Calculated properties

compound	symmetry	case	method	remark	result
In2CN2O2	P6_3/mmc	-	r2SCAN	doubtful	hole eff. mass (directional harmonic avg.) 1.399 m_0
CeCoNiAs2	P4/nmm	-3.6% uniaxial strain along [110], other dimensions held	r2SCAN	-	theoretical band gap E_g 0.00 eV
NaIn4I5	R-3m	+3.6% biaxial strain in the (0001) plane, other dimensions held	HSE06	-	theoretical smallest valence-to-conduction band gap at the same k-point 2.307 eV
C7H5N3O6	P-1	-	r2SCAN	doubtful	hole eff. mass (directional harmonic avg.) 5.108 m_0